Simulation summary

C11b MoSi2 bicrystal with Sn-for-Mo substitution at its (112)[1-10] symmetric tilt boundary, areal solute density 1.22 atoms/nm² / DFT (PBEsol) (remark: not checked against measurements) / E_seg at the most stable site vs. the same site type in bulk MoSi2 (negative if bound): -2.73 eV